First-principles data

We ran ωB97M-V//PBE0-D3(BJ) on gaseous CoCp(CO)(PF3) and found that its ground-spin-state multiplicity is 1.
When the gas-phase reaction [GaF3]2 → 2 GaF3 is calculated with a collision-limit estimate on ωB97M(2)//PBE0-D3(BJ) (remark: not checked against measurements), the log10 k_∞ (s⁻¹), upper bound, 200 °C is -0.3, the log10 k_∞ (s⁻¹), upper bound, 300 °C is 2.9 and the log10 k_∞ (s⁻¹), upper bound, 400 °C is 5.2.
When a Sn substitutional on Si in α-quartz SiO2 (P3_221) (net spin 0 μB at charge 0 and 1 μB at charge -1) is calculated with hybrid DFT (HSE06) (remark: the same atoms are lower as another defect), the charge-state transition level (0/1-) referenced to the VBM is 6.23 eV and the charge-state transition level (0/1-) under the CBM is 1.59 eV.
When Sn on Ga's site next to a vacancy of O in InGaZnO4 (P2/m) (Ga and Zn ordered in rows, charge +1, on the O site with 2 Ga at 1.88 to 2.15 Å and 2 Zn at 1.97 Å, atom: Sn with 4 O at 2.07 to 2.25 Å, part of the defect) is calculated with r²SCAN ΔSCF (remark: such values missed their lab check, which had only other elements), the Sn 3d core-level binding energy shift relative to substitutional Sn on the Ga site in charge state +1 is -0.82 eV, the Sn 3d BE shift due to initial-state effects, relative to the Sn-on-Ga defect at q = +1 is -0.41 eV and the final-state relaxation contribution to the Sn 3d BE shift (reference: Sn on the Ga sublattice at charge +1) is -0.41 eV.
When the gas-phase dissociative ionization e⁻ + Zn(allyl)Cl → ZnCl + allyl⁺ + 2 e⁻ is calculated with B2GP-PLYP-D3(BJ)//ωB97X-D3(BJ) (remark: not checked against measurements), the thermochemical threshold at 0 K is 10.45 eV.
We ran DFT (LDA) on polar orthorhombic (Pca21) HfO2 with Sc on 3.12% of the cation sites and F on 1.56% of the anion sites (stress-free, one quasi-random Hf31ScO63F cell, uniform polarization reversal with oxygen crossing the cation planes, through Pbcm) (remark: the same calculation in r2SCAN+rVV10 missed its lab check; real films switch at far lower fields) and found that its ideal coercive field from the steepest point of the switching energy profile, forward is 18.0 MV/cm and its backward intrinsic coercive field (maximum-slope estimate from the switching path) is 18.0 MV/cm.
We ran harmonic transition-state theory on optB88-vdW//rev-vdW-DF2 on dissociation of adsorbed Zn(C2H5)(acac) into adsorbed Zn(C2H5) and adsorbed acetylacetonate on the (111) surface of Rh (acac: acetylacetonate) (remark: the same calculation in rev-vdW-DF2 missed its lab check on barriers) and found that its base-10 logarithm of the forward reaction rate constant in s⁻¹ at 200 °C is 11.1, its base-10 logarithm of the forward reaction rate constant in s⁻¹ at 300 °C is 11.5, its base-10 logarithm of the forward reaction rate constant in s⁻¹ at 400 °C is 11.7, its log10 of the site-normalized backward rate constant in s⁻¹ at unit coverages, 300 °C is 11.2 and its log10 of the reaction probability per gas-surface collision at 300 °C is 0.0.
We ran rev-vdW-DF2 on solid Cu(C5H2F7N2)2 (C5H2F7N2 has SMILES N=C(C(F)=C([NH-])C(F)(F)F)C(F)(F)F) (molecular crystal, space group P21/c, 2 formula units per primitive cell) (remark: this method missed its lab check on differences between like compounds) and found that its change in zero-point vibrational energy (ZPVE) upon sublimation is -2.9 kJ/mol.